Calculated properties

## sodium mercury chloride (Na2HgCl4) [Pbam]
r²SCAN results
total magnetic moment per atom: 0.00 μ_B/atom

## iron rhodium nitride (Fe6Rh2N) [I4/mmm]
r²SCAN results
total magnetic moment per atom: 2.18 μ_B/atom

## manganese cobalt silicide (Mn3Co4Si) [Im-3m]
r²SCAN results
total magnetic moment per atom: 1.63 μ_B/atom

## RbVMoF6 [Pmmm]
r²SCAN+U+rVV10 results
total magnetic moment per atom: 0.00 μ_B/atom

## CuPt-ordered Ga2AsP
HSEsol results
total magnetic moment per atom: 0.00 μ_B/atom

## Na2Te [P63/mmc]
r²SCAN results
total magnetic moment per atom: 0.00 μ_B/atom

## Fe23B3C3 [R3m]
r²SCAN results
total magnetic moment per atom: 1.98 μ_B/atom

## Lu-Au-Sn compound Lu2Au2Sn [P42/mnm]
PBE results
total magnetic moment per atom: 0.00 μ_B/atom